Computed values

[HSE06] Sc5YN6 (Pmmm, #47): theoretical bandgap = 0.92 eV